Calculated properties

SnO (#31), zinc interstitial (Zn(i)) by the study of a defect in DD-RSH-CAM (with r²SCAN+rVV10's lattice and size correction) → DD-RSH-CAM donor ionization energy 1.12 eV, deepest defect level from the nearest band edge (DD-RSH-CAM) 1.12 eV
NbIr5 (#65) by r2SCAN → B_0 344 GPa
ordered GaSe0.75S0.25 (#8) by r²SCAN+rVV10 → volume per atom 23.8 Å³/atom
Ba6Sn2O (#14) by r²SCAN+rVV10 → volume per atom 38.9 Å³/atom
ScGaO3 (#12) by PBEsol → volume per atom 11.7 Å³/atom
GdTeBr (#59) by r2SCAN → magnetic moment per atom 0.00 μB per atom
Y2SnI2 (R-3m), (0001) surface by r²SCAN+rVV10 → ionization potential (IP) 4.26 eV
TiMn2Ga5 (#139) by r2SCAN → ΔE_f -0.30 eV per atom